Computed values

1. monoclinic Ra2CuTeO6 (space group C2/m): r2SCAN+U calculated smallest direct gap 1.89 eV, calculated electronic band gap Eg with SOC included 1.83 eV